Relaxed structures from a DFT study of interstitial H near the interface of SiO2 on relaxed Si0.25Ge0.75(001)

They can include metastable forms and reference structures, such as a clean host or a free molecule. Learned potentials proposed many of the starting structures, and made any amorphous part.

A periodic cell (Ge70H5O72Si66, net moment 1 μB), relaxed in r2SCAN:
213
Lattice="11.2212 0 0 0 11.2212 0 0.0683 0.5976 30.4881" pbc="T T T"
O 10.602 5.545 0.083
O 3.66 0.086 0.263
O 11.171 0.322 0.373
Ge 1.71 7.384 0.426
Ge 6.76 1.187 0.488
O 5.335 9.359 0.48
Si 4.822 4.823 0.717
Si 6.695 6.41 0.714
Si 1.002 1.488 0.835
Si 10.129 10.37 0.849
Si 9.655 4.501 0.892
Si 2.881 0.381 1.706
Si 5.88 8.405 1.704
Ge 5.717 2.942 1.919
Ge 2.93 5.815 1.869
Ge 0.16 8.611 1.918
Ge 8.376 0.185 2.049
Ge 11.065 3.039 2.13
Ge 8.333 5.784 2.319
Ge 1.953 9.823 3.015
Ge 4.197 1.613 3.307
Ge 1.462 4.428 3.337
Ge 4.336 7.255 3.278
Ge 7.046 9.836 3.326
Ge 9.893 7.302 3.428
Ge 9.632 1.686 3.53
Ge 7.016 4.233 3.59
H 0.861 10.832 3.91
Ge 5.596 0.111 4.692
Si 2.826 3.01 4.74
Si 2.994 8.601 4.743
Ge 5.566 5.744 4.788
Ge 0.035 5.803 4.788
Si 8.469 8.623 4.828
Ge 10.998 0.328 4.964
Si 8.401 3.002 5.015
Ge 7.05 7.178 6.147
Ge 1.469 7.263 6.116
Ge 6.982 1.518 6.208
Ge 1.426 1.65 6.175
Si 4.16 4.373 6.175
Si 9.859 4.411 6.222
Si 4.24 10.003 6.162
Si 9.759 9.986 6.261
Ge 2.829 0.17 7.55
Ge 0.024 3.03 7.61
Ge 5.565 2.98 7.569
Ge 2.807 5.799 7.563
Ge 8.448 5.789 7.593
Ge 5.629 8.614 7.553
Ge 11.236 8.619 7.574
Ge 8.399 11.37 7.647
Ge 4.179 1.598 9.024
Ge 9.828 1.599 9.011
Ge 1.425 4.408 9.035
Ge 7.035 4.352 8.994
Ge 4.21 7.215 8.981
Ge 9.814 7.221 9.021
Ge 1.438 9.994 9.014
Ge 7.003 9.975 9.052
Si 2.826 3.022 10.413
Si 8.451 2.99 10.398
Ge 5.595 5.772 10.386
Ge 11.193 5.772 10.431
Si 2.84 8.602 10.402
Si 8.415 8.611 10.413
Ge 5.591 11.399 10.441
Ge 11.229 11.396 10.43
Ge 1.445 1.634 11.811
Ge 7.062 1.618 11.804
Si 9.8 4.348 11.796
Si 4.199 4.387 11.781
Ge 1.434 7.182 11.778
Ge 7.012 7.198 11.782
Si 4.205 9.978 11.786
Si 9.79 9.982 11.757
Ge 11.162 8.566 13.107
Ge 11.223 3.026 13.232
Ge 5.639 3.074 13.177
Ge 2.81 5.734 13.217
Ge 8.401 5.74 13.16
Ge 5.568 8.587 13.203
Ge 2.877 11.406 13.174
Ge 8.465 11.385 13.198
Ge 1.365 9.979 14.441
Ge 4.322 1.624 14.592
Ge 9.824 1.618 14.649
Ge 9.816 7.103 14.565
Ge 7.068 9.935 14.59
Ge 1.432 4.358 14.74
Ge 6.98 4.479 14.701
Ge 4.123 7.201 14.65
Si 8.489 8.54 15.943
Si 2.647 8.612 15.929
Si 8.412 3.037 15.999
Ge 0.059 11.365 15.977
Ge 5.741 11.381 16.009
Si 2.868 2.888 16.061
Ge 11.225 5.833 16.145
Ge 5.548 5.936 16.161
Ge 3.755 10.385 17.044
Si 2.024 0.874 17.138
Si 10.292 9.52 17.122
Si 7.206 1.561 17.348
Si 0.822 7.849 17.267
Si 4.256 4.308 17.4
Si 7.045 7.403 17.447
Ge 9.891 4.222 17.499
H 10.912 3.177 17.977
O 8.418 0.91 18.284
O 7.729 6.29 18.407
O 3.295 5.09 18.525
O 6.478 8.562 18.482
H 3.957 10.029 18.513
Si 5.543 2.676 18.555
O 9.865 9.931 18.664
O 1.847 0.818 18.799
O 1.021 7.721 18.916
O 4.356 1.621 18.991
Si 8.877 5.519 19.241
Si 8.995 11.09 19.383
Si 2.919 1.596 19.734
O 0.887 5.234 19.669
Si 2.376 4.635 19.782
O 9.941 6.629 19.784
O 2.268 3.053 19.873
O 6.232 3.177 19.935
Si 0.322 6.722 19.982
Si 6.643 9.177 19.975
O 7.685 10.406 20.054
O 9.964 0.614 20.468
O 8.156 4.844 20.535
O 5.198 9.702 20.52
Si 6.712 4.273 21.001
O 5.58 5.427 21.048
O 7.152 8.032 21.024
O 3.177 0.993 21.193
O 2.977 5.131 21.186
O 3.968 7.514 21.291
O 0.67 7.175 21.488
Si 4.225 5.978 21.721
Si 4.412 8.996 21.759
Si 10.545 11.454 21.942
O 3.117 9.829 22.225
O 10.042 9.938 22.165
O 0.934 11.449 22.191
O 6.857 3.507 22.403
Si 2.542 11.344 22.385
Si 6.936 8.004 22.633
O 5.532 8.787 22.943
O 9.879 1.222 23.025
Si 0.507 6.901 23.068
O 6.899 6.48 23.16
O 4.233 5.821 23.331
O 11.025 5.478 23.367
O 8.141 8.689 23.421
Si 9.669 9.143 23.511
O 10.749 7.987 23.731
O 3.074 0.661 23.816
O 1.934 6.987 23.807
Si 6.564 3.054 23.92
O 5.166 2.263 24.052
Si 9.307 1.948 24.347
O 9.811 3.459 24.312
O 7.694 1.988 24.364
Si 3.208 6.289 24.498
Si 10.13 4.987 24.622
Si 7.181 5.924 24.662
O 6.581 4.421 24.811
O 8.783 5.856 24.831
O 9.721 10.085 24.788
Si 4.075 1.39 24.864
O 2.789 4.99 25.347
O 3.926 7.37 25.455
O 9.821 1.237 25.711
O 3.187 2.42 25.729
O 6.53 6.986 25.71
O 4.784 11.575 25.905
O 10.972 5.101 25.989
Si 10.26 10.933 26.011
O 0.655 10.822 26.135
Si 3.217 3.87 26.42
Si 5.193 7.587 26.438
O 5.233 9.156 26.841
O 4.66 4.197 27.068
Si 4.554 10.595 27.188
O 9.617 10.319 27.367
O 2.95 10.476 27.404
Si 1.458 11.049 27.532
O 2.193 3.858 27.644
Si 10.726 5.068 27.576
O 5.015 6.718 27.794
O 1.343 1.392 27.875
O 9.226 5.583 27.93
O 10.942 3.56 28.166
Si 5.241 5.167 28.217
O 0.578 6.1 28.228
O 6.803 4.763 28.342
Si 1.184 2.89 28.425
O 5.163 11.172 28.593
Si 10.328 9.76 28.708
O 0.672 10.22 28.683
O 10.352 8.159 28.872
Si 8.077 5.444 29.057
Si 0.194 7.069 29.472
O 4.521 4.971 29.653
O 7.548 6.851 29.719
H 7.547 2.347 29.758
O 1.554 2.897 29.99
O 9.527 10.397 29.956
Si 5.186 11.388 30.222
O 8.674 4.498 30.251
H 2.78 9.003 30.378

A periodic cell (Ge70H5O72Si66, charge +1), relaxed in HSE06:
213
Lattice="11.2212 0 0 0 11.2212 0 0.0683 0.5976 30.4881" pbc="T T T"
H 2.669 8.483 0.025
O 10.594 5.595 0.154
O 3.688 0.15 0.269
O 0.013 0.248 0.475
Ge 6.781 1.192 0.48
Ge 1.695 7.405 0.5
O 5.291 9.389 0.521
Si 4.806 4.833 0.718
Si 6.66 6.421 0.722
Si 0.943 1.546 0.781
Si 9.624 4.53 0.899
Si 10.108 10.351 0.869
Si 2.933 0.656 1.626
Si 5.855 8.413 1.717
Ge 5.735 2.95 1.903
Ge 2.919 5.803 1.892
Ge 0.04 8.541 1.952
Ge 8.368 0.178 2.058
Ge 11.032 3.058 2.128
Ge 8.277 5.767 2.328
H 2.348 10.578 2.409
Ge 1.461 4.405 3.346
Ge 4.304 7.262 3.292
Ge 7.055 9.812 3.332
Ge 4.255 1.642 3.351
Ge 9.699 1.61 3.534
Ge 9.827 7.231 3.473
Ge 7.015 4.199 3.606
Ge 1.314 9.772 3.593
Ge 5.605 11.288 4.705
Ge 11.196 0.183 4.844
Si 2.839 3.007 4.758
Ge 5.567 5.747 4.807
Ge 0.027 5.759 4.806
Si 2.946 8.554 4.833
Si 8.465 8.607 4.853
Si 8.429 2.944 5.012
Ge 6.99 1.486 6.213
Ge 1.468 1.601 6.167
Si 4.174 4.362 6.188
Si 9.857 4.368 6.232
Ge 1.45 7.186 6.184
Ge 7.058 7.159 6.17
Si 4.234 9.981 6.188
Si 9.819 9.965 6.228
Ge 2.85 0.151 7.582
Ge 0.032 2.977 7.593
Ge 5.583 2.96 7.572
Ge 2.822 5.748 7.604
Ge 8.459 5.758 7.602
Ge 0.018 8.591 7.599
Ge 5.633 8.589 7.564
Ge 8.442 11.346 7.624
Ge 4.205 1.58 9.04
Ge 9.842 1.571 9.017
Ge 1.431 4.348 9.041
Ge 7.047 4.329 9.004
Ge 4.219 7.193 8.998
Ge 9.822 7.189 9.037
Ge 7.039 9.946 9.034
Ge 1.449 9.97 9.029
Si 2.841 2.989 10.427
Si 8.468 2.968 10.399
Ge 11.211 5.737 10.43
Ge 5.608 5.75 10.395
Si 2.853 8.58 10.412
Si 8.427 8.584 10.419
Ge 5.632 11.376 10.432
Ge 11.243 11.373 10.44
Ge 1.459 1.607 11.823
Ge 7.083 1.599 11.806
Si 9.813 4.325 11.795
Si 4.21 4.366 11.783
Ge 1.449 7.154 11.777
Ge 7.023 7.178 11.79
Si 4.23 9.958 11.775
Si 9.801 9.958 11.757
Ge 11.175 8.542 13.101
Ge 11.236 3.01 13.232
Ge 5.656 3.055 13.171
Ge 2.825 5.714 13.218
Ge 8.418 5.721 13.158
Ge 5.58 8.572 13.205
Ge 2.905 11.383 13.17
Ge 8.483 11.365 13.197
Ge 1.385 9.957 14.429
Ge 4.34 1.606 14.588
Ge 9.835 1.602 14.646
Ge 9.829 7.089 14.563
Ge 4.132 7.188 14.65
Ge 7.082 9.921 14.588
Ge 1.444 4.345 14.738
Ge 6.995 4.461 14.694
Si 8.506 8.531 15.936
Si 2.655 8.599 15.925
Si 2.885 2.874 16.043
Si 8.426 3.023 15.994
Ge 0.082 11.351 15.953
Ge 5.756 11.37 16.004
Ge 11.235 5.819 16.139
Ge 5.565 5.92 16.148
Ge 3.766 10.376 17.032
Si 2.042 0.868 17.119
Si 10.307 9.521 17.11
Si 7.213 1.558 17.346
Si 0.825 7.841 17.256
Si 4.265 4.295 17.381
Si 7.062 7.389 17.431
Ge 9.911 4.202 17.491
H 10.931 3.154 17.961
O 8.416 0.916 18.288
O 7.756 6.271 18.371
Si 5.541 2.668 18.544
O 3.296 5.082 18.486
O 6.492 8.543 18.46
H 3.967 10.018 18.501
O 9.888 9.959 18.642
O 1.853 0.823 18.774
O 1.014 7.712 18.9
O 4.355 1.61 18.957
Si 8.887 5.501 19.224
Si 9.005 11.095 19.378
O 0.896 5.229 19.639
Si 2.924 1.598 19.711
O 2.284 3.056 19.844
Si 2.386 4.636 19.75
O 9.946 6.606 19.774
O 6.21 3.171 19.926
Si 6.65 9.168 19.949
Si 0.325 6.708 19.965
O 7.702 10.385 20.029
O 9.96 0.623 20.471
O 8.151 4.821 20.502
O 5.205 9.703 20.477
Si 6.71 4.262 20.985
O 5.587 5.421 21.048
O 7.141 8.027 21.003
O 2.991 5.142 21.145
O 3.183 1.007 21.172
O 3.985 7.522 21.262
O 0.672 7.158 21.47
Si 4.229 5.988 21.695
Si 4.418 9.008 21.72
Si 10.558 11.486 21.944
O 3.122 9.84 22.181
O 10.051 9.978 22.184
O 0.947 11.469 22.175
O 6.874 3.5 22.384
Si 2.553 11.353 22.36
Si 6.924 8.019 22.609
O 5.531 8.818 22.909
O 9.918 1.268 23.03
Si 0.493 6.901 23.048
O 6.871 6.506 23.155
O 11 5.484 23.347
O 4.208 5.84 23.303
O 8.134 8.702 23.38
Si 9.658 9.149 23.496
O 10.732 7.988 23.697
O 3.096 0.654 23.794
O 1.907 6.985 23.806
Si 6.58 3.056 23.9
O 5.215 2.214 24.029
O 7.747 2.05 24.369
Si 9.356 1.97 24.367
O 9.922 3.456 24.427
Si 3.195 6.3 24.476
Si 10.134 5.018 24.626
Si 7.148 5.925 24.641
Si 4.1 1.377 24.838
O 6.531 4.429 24.778
O 8.745 5.819 24.803
O 9.682 10.043 24.805
O 2.808 4.996 25.331
O 3.913 7.378 25.438
O 9.826 1.203 25.714
O 3.226 2.428 25.69
O 6.511 6.977 25.708
O 4.783 11.569 25.904
O 10.963 5.276 25.984
Si 10.244 10.898 26.004
O 0.638 10.758 26.12
Si 3.227 3.869 26.39
Si 5.175 7.586 26.422
O 5.213 9.151 26.845
O 4.646 4.19 27.09
Si 4.545 10.592 27.18
O 9.607 10.308 27.374
O 2.942 10.5 27.408
Si 1.44 11.042 27.499
O 2.171 3.844 27.589
Si 10.709 5.139 27.558
O 1.277 1.392 27.798
O 4.99 6.722 27.783
O 9.215 5.649 27.944
O 10.897 3.594 28.051
Si 5.225 5.179 28.215
Si 1.118 2.895 28.321
O 0.57 6.103 28.298
O 6.789 4.789 28.357
O 5.153 11.158 28.599
Si 10.332 9.775 28.709
O 0.672 10.236 28.682
O 10.357 8.181 28.916
Si 8.062 5.48 29.055
Si 0.183 7.09 29.518
O 4.511 4.991 29.658
O 7.525 6.871 29.744
H 7.582 2.358 29.76
O 1.432 2.898 29.901
O 9.538 10.427 29.953
O 8.678 4.528 30.237
Si 5.201 11.396 30.213

A periodic cell (Ge70H5O72Si66, net moment 1 μB), relaxed in HSE06:
213
Lattice="11.2212 0 0 0 11.2212 0 0.0683 0.5976 30.4881" pbc="T T T"
O 3.836 0.415 0.032
O 10.615 5.582 0.175
O 11.161 0.282 0.406
Ge 6.867 1.215 0.48
Ge 1.704 7.429 0.534
O 5.269 9.48 0.506
Si 4.819 4.833 0.738
Si 6.666 6.447 0.734
Si 1.002 1.45 0.803
Si 9.654 4.508 0.925
Si 10.111 10.344 0.879
Si 3.002 0.412 1.476
Si 5.826 8.471 1.688
H 2.914 10.178 1.798
Ge 5.716 2.924 1.911
Ge 2.923 5.811 1.906
Ge 0.113 8.628 2.018
Ge 8.389 0.179 2.087
Ge 11.082 3.009 2.131
Ge 8.294 5.777 2.336
Ge 4.162 1.567 3.262
Ge 4.269 7.323 3.286
Ge 7.029 9.834 3.336
Ge 1.453 4.412 3.353
Ge 9.841 7.275 3.455
Ge 9.696 1.63 3.563
Ge 6.981 4.222 3.592
Ge 1.353 9.987 3.601
Ge 5.559 0.093 4.683
Si 2.826 2.977 4.724
Ge 0.012 5.782 4.798
Ge 5.532 5.778 4.789
Si 2.884 8.625 4.815
Si 8.444 8.615 4.847
Ge 11.121 0.184 4.916
Si 8.396 2.974 5.005
Ge 6.96 1.498 6.195
Ge 1.434 1.612 6.166
Si 4.146 4.357 6.158
Si 9.838 4.387 6.224
Ge 1.44 7.212 6.168
Ge 7.034 7.168 6.162
Si 4.216 9.989 6.183
Si 9.755 9.972 6.265
Ge 2.829 0.164 7.573
Ge 5.559 2.973 7.557
Ge 11.234 2.995 7.592
Ge 2.794 5.748 7.581
Ge 8.438 5.771 7.597
Ge 5.611 8.599 7.56
Ge 11.214 8.597 7.593
Ge 8.383 11.358 7.639
Ge 4.18 1.594 9.031
Ge 9.815 1.582 9.007
Ge 7.025 4.337 8.995
Ge 1.408 4.363 9.04
Ge 4.194 7.192 8.982
Ge 9.799 7.201 9.035
Ge 1.428 9.979 9.019
Ge 6.997 9.956 9.049
Si 2.818 3 10.424
Si 8.446 2.977 10.395
Ge 11.187 5.748 10.429
Ge 5.586 5.758 10.386
Si 2.831 8.585 10.401
Si 8.403 8.595 10.419
Ge 5.594 11.389 10.438
Ge 11.219 11.382 10.429
Ge 1.437 1.612 11.816
Ge 7.061 1.607 11.802
Si 9.792 4.332 11.794
Si 4.19 4.374 11.779
Ge 1.428 7.164 11.774
Ge 7 7.184 11.786
Si 4.201 9.962 11.776
Si 9.782 9.967 11.753
Ge 11.156 8.551 13.099
Ge 11.217 3.015 13.228
Ge 5.635 3.062 13.169
Ge 2.806 5.723 13.213
Ge 8.397 5.728 13.156
Ge 5.559 8.578 13.203
Ge 2.877 11.386 13.17
Ge 8.462 11.372 13.192
Ge 1.363 9.961 14.434
Ge 4.321 1.61 14.584
Ge 9.818 1.605 14.641
Ge 9.809 7.097 14.561
Ge 7.065 9.926 14.586
Ge 1.428 4.351 14.732
Ge 6.976 4.465 14.693
Ge 4.115 7.194 14.651
Si 8.489 8.538 15.939
Si 2.637 8.602 15.929
Si 2.868 2.88 16.041
Si 8.409 3.024 15.99
Ge 0.061 11.357 15.957
Ge 5.74 11.375 16.004
Ge 11.22 5.827 16.132
Ge 5.551 5.928 16.15
Ge 3.749 10.382 17.033
Si 2.024 0.874 17.116
Si 10.293 9.523 17.115
Si 7.204 1.559 17.347
Si 0.809 7.842 17.261
Si 4.256 4.295 17.377
Si 7.05 7.393 17.436
Ge 9.899 4.204 17.479
H 10.918 3.158 17.955
O 8.406 0.92 18.298
O 7.75 6.277 18.376
Si 5.532 2.667 18.539
O 3.294 5.075 18.496
O 6.483 8.541 18.478
H 3.948 10.026 18.504
O 9.874 9.958 18.651
O 1.837 0.832 18.773
O 4.345 1.606 18.947
O 1.003 7.703 18.906
Si 8.88 5.495 19.217
Si 8.995 11.097 19.385
O 0.894 5.215 19.643
Si 2.919 1.591 19.708
Si 2.386 4.63 19.76
O 9.941 6.591 19.783
O 2.289 3.05 19.87
O 6.187 3.166 19.932
Si 0.319 6.693 19.97
Si 6.647 9.168 19.964
O 7.691 10.392 20.039
O 9.951 0.619 20.482
O 8.144 4.806 20.491
O 5.203 9.697 20.499
Si 6.707 4.251 20.985
O 7.151 8.034 21.02
O 5.589 5.415 21.061
O 3.188 0.98 21.159
O 2.989 5.145 21.151
O 3.99 7.517 21.291
O 0.671 7.132 21.476
Si 4.231 5.978 21.712
Si 4.423 9.003 21.747
Si 10.557 11.479 21.951
O 3.128 9.835 22.211
O 10.056 9.97 22.195
O 0.948 11.463 22.168
O 6.889 3.486 22.381
Si 2.554 11.35 22.362
Si 6.938 8.02 22.628
O 5.541 8.813 22.93
O 9.927 1.262 23.042
Si 0.498 6.875 23.056
O 6.894 6.502 23.159
O 4.213 5.813 23.316
O 11.012 5.459 23.37
O 8.143 8.71 23.404
Si 9.674 9.14 23.511
O 10.734 7.965 23.693
O 3.084 0.682 23.785
O 1.915 6.963 23.808
Si 6.591 3.046 23.898
O 5.218 2.216 24.015
O 7.753 2.034 24.372
Si 9.363 1.955 24.385
O 9.925 3.442 24.453
Si 3.198 6.275 24.49
Si 7.165 5.915 24.647
Si 10.148 5.003 24.658
Si 4.105 1.382 24.832
O 6.548 4.419 24.773
O 8.761 5.81 24.816
O 9.736 10.029 24.82
O 2.807 4.978 25.348
O 3.919 7.358 25.439
O 9.837 1.184 25.724
O 3.252 2.425 25.711
O 6.519 6.967 25.703
O 4.794 11.549 25.86
O 10.977 5.262 26.012
Si 10.283 10.887 26.028
O 0.678 10.766 26.146
Si 3.242 3.863 26.421
Si 5.184 7.577 26.42
O 5.223 9.145 26.807
O 4.666 4.203 27.097
Si 4.587 10.596 27.162
O 9.641 10.295 27.389
O 2.987 10.529 27.442
Si 1.473 11.047 27.535
O 2.196 3.833 27.623
Si 10.731 5.135 27.595
O 1.292 1.393 27.829
O 5.006 6.728 27.785
O 9.234 5.647 27.961
O 10.927 3.592 28.087
Si 5.243 5.188 28.234
O 0.597 6.098 28.324
Si 1.146 2.891 28.378
O 6.809 4.8 28.365
O 5.289 11.156 28.524
Si 10.355 9.759 28.734
O 0.697 10.226 28.7
O 10.385 8.163 28.915
Si 8.078 5.491 29.077
Si 0.21 7.086 29.552
O 4.522 5.013 29.668
O 7.529 6.883 29.748
H 7.721 2.405 29.808
O 1.462 2.89 29.95
O 9.537 10.384 29.972
Si 5.294 11.473 30.134
O 8.694 4.541 30.253
H 2.777 9.042 30.478

A periodic cell (Ge70H5O72Si66, charge -1), relaxed in HSE06:
213
Lattice="11.2212 0 0 0 11.2212 0 0.0683 0.5976 30.4881" pbc="T T T"
O 3.793 0.308 0.086
O 10.621 5.554 0.168
O 11.152 0.284 0.376
O 5.392 9.41 0.4
Ge 6.825 1.216 0.485
Ge 1.689 7.456 0.56
Si 1.086 1.356 0.815
Si 4.824 4.834 0.76
Si 6.693 6.422 0.763
Si 9.69 4.46 0.933
Si 10.116 10.345 0.883
Si 2.986 0.19 1.605
Si 5.844 8.463 1.671
H 3.444 9.997 1.824
Ge 5.682 2.909 1.933
Ge 2.921 5.827 1.911
Ge 8.384 0.197 2.074
Ge 11.137 2.951 2.125
Ge 0.161 8.705 2.082
Ge 8.335 5.746 2.347
Ge 4.114 1.543 3.268
Ge 4.248 7.368 3.281
Ge 7.022 9.85 3.326
Ge 1.451 4.415 3.353
Ge 9.859 7.3 3.438
Ge 1.506 10.262 3.441
Ge 9.696 1.63 3.57
Ge 6.966 4.225 3.593
Ge 5.546 0.103 4.684
Si 2.81 2.975 4.731
Ge 5.512 5.798 4.771
Ge 11.227 5.795 4.791
Si 8.436 8.62 4.835
Si 2.821 8.71 4.751
Ge 11.111 0.141 4.881
Si 8.39 2.982 5.001
Ge 1.39 1.607 6.147
Si 4.136 4.368 6.148
Ge 1.445 7.248 6.128
Ge 7.02 7.178 6.149
Ge 6.956 1.502 6.191
Si 9.831 4.4 6.218
Si 4.197 9.987 6.165
Si 9.744 9.984 6.255
Ge 5.553 2.982 7.547
Ge 5.597 8.61 7.549
Ge 2.814 0.176 7.55
Ge 11.224 3.005 7.586
Ge 2.782 5.775 7.556
Ge 8.426 5.784 7.586
Ge 11.204 8.602 7.575
Ge 8.374 11.362 7.635
Ge 4.164 1.603 9.016
Ge 9.803 1.592 9
Ge 7.016 4.346 8.986
Ge 1.402 4.383 9.022
Ge 4.184 7.202 8.973
Ge 9.79 7.212 9.024
Ge 1.419 9.987 9.002
Ge 6.983 9.966 9.042
Si 2.809 3.015 10.411
Si 8.436 2.987 10.39
Ge 5.575 5.766 10.377
Ge 11.176 5.757 10.419
Si 2.82 8.596 10.393
Si 8.393 8.606 10.411
Ge 5.577 11.398 10.428
Ge 11.21 11.389 10.417
Si 9.773 9.977 11.746
Ge 1.428 1.623 11.804
Ge 7.047 1.615 11.793
Si 9.783 4.342 11.788
Si 4.181 4.384 11.772
Ge 1.416 7.174 11.765
Ge 6.99 7.192 11.778
Si 4.189 9.973 11.771
Ge 11.146 8.562 13.093
Ge 11.209 3.023 13.222
Ge 5.624 3.071 13.163
Ge 2.797 5.734 13.206
Ge 8.387 5.737 13.152
Ge 5.55 8.587 13.197
Ge 2.865 11.396 13.165
Ge 8.451 11.381 13.184
Ge 1.354 9.968 14.432
Ge 4.31 1.62 14.579
Ge 9.809 1.612 14.635
Ge 9.8 7.108 14.556
Ge 4.105 7.203 14.647
Ge 7.056 9.935 14.581
Ge 1.42 4.36 14.725
Ge 6.966 4.471 14.689
Si 8.481 8.547 15.938
Si 2.627 8.61 15.931
Si 2.858 2.89 16.04
Si 8.401 3.029 15.987
Ge 0.051 11.364 15.956
Ge 5.732 11.385 16
Ge 11.213 5.837 16.128
Ge 5.542 5.936 16.148
Ge 3.74 10.391 17.03
Si 2.015 0.883 17.113
Si 10.285 9.53 17.116
Si 7.198 1.564 17.346
Si 0.801 7.847 17.266
Si 4.248 4.303 17.376
Si 7.043 7.401 17.433
Ge 9.891 4.214 17.471
H 10.91 3.17 17.957
O 8.394 0.926 18.31
O 7.746 6.292 18.381
Si 5.526 2.675 18.534
O 3.293 5.076 18.508
O 6.474 8.547 18.48
H 3.938 10.041 18.504
O 9.866 9.963 18.654
O 1.828 0.841 18.773
O 4.338 1.613 18.944
O 0.994 7.704 18.915
Si 8.874 5.499 19.213
Si 8.986 11.1 19.39
Si 2.915 1.592 19.706
O 0.891 5.215 19.652
Si 2.383 4.63 19.769
O 9.936 6.588 19.794
O 2.286 3.051 19.887
O 6.172 3.17 19.934
Si 0.314 6.692 19.978
Si 6.641 9.167 19.967
O 7.686 10.39 20.048
O 9.943 0.619 20.49
O 8.136 4.808 20.485
O 5.198 9.696 20.509
Si 6.701 4.254 20.985
O 7.145 8.028 21.019
O 5.583 5.418 21.069
O 3.189 0.97 21.152
O 2.983 5.147 21.163
O 3.983 7.517 21.302
O 0.665 7.125 21.488
Si 4.226 5.979 21.724
Si 4.422 9.002 21.758
Si 10.557 11.477 21.956
O 3.13 9.838 22.226
O 10.066 9.964 22.197
O 0.949 11.467 22.165
O 6.892 3.488 22.38
Si 2.554 11.355 22.364
Si 6.94 8.013 22.628
O 5.544 8.805 22.936
O 9.926 1.255 23.05
Si 0.501 6.871 23.071
O 6.907 6.495 23.16
O 4.213 5.813 23.327
O 11.019 5.456 23.393
O 8.147 8.707 23.394
Si 9.677 9.139 23.516
O 10.737 7.965 23.704
O 3.079 0.7 23.782
O 1.921 6.964 23.816
Si 6.593 3.047 23.897
O 5.218 2.221 24.006
Si 9.361 1.949 24.394
O 7.751 2.03 24.368
O 9.921 3.437 24.455
Si 3.202 6.276 24.506
Si 10.155 4.994 24.681
Si 7.174 5.915 24.654
Si 4.107 1.389 24.833
O 6.556 4.418 24.773
O 8.769 5.808 24.829
O 9.724 10.032 24.819
O 2.808 4.98 25.364
O 3.927 7.36 25.447
O 9.826 1.177 25.733
O 3.266 2.436 25.713
O 6.526 6.975 25.697
O 4.796 11.545 25.843
O 10.985 5.234 26.034
Si 10.276 10.879 26.038
O 0.67 10.76 26.137
Si 3.252 3.867 26.44
Si 5.195 7.583 26.429
O 5.233 9.153 26.802
O 4.678 4.217 27.103
Si 4.587 10.603 27.159
O 9.639 10.277 27.393
O 2.983 10.516 27.41
Si 1.472 11.039 27.528
O 2.211 3.823 27.641
Si 10.751 5.122 27.626
O 1.299 1.388 27.805
O 5.029 6.732 27.789
O 9.248 5.626 27.974
O 10.954 3.584 28.126
Si 5.261 5.192 28.25
O 0.613 6.101 28.332
Si 1.171 2.871 28.406
O 6.825 4.794 28.366
O 5.272 11.188 28.507
Si 10.355 9.745 28.744
O 0.697 10.218 28.688
O 10.39 8.15 28.913
Si 8.095 5.471 29.098
Si 0.22 7.084 29.572
O 4.537 5.024 29.677
H 7.665 2.417 29.807
O 7.542 6.861 29.763
O 1.517 2.833 29.965
O 9.538 10.371 29.976
Si 5.268 11.455 30.139
O 8.71 4.513 30.263
H 2.779 9.023 30.453
